cesium silver indium chloride double perovskite, -2% uniaxial strain along [111]
functional: mBJ
remark: doubtful
harmonic mean of the directional hole effective masses: 0.931 m_0

Ag2TaSbO6 (space group R-3)
functional: r²SCAN
harmonic mean of the directional hole effective masses: 1.964 m_0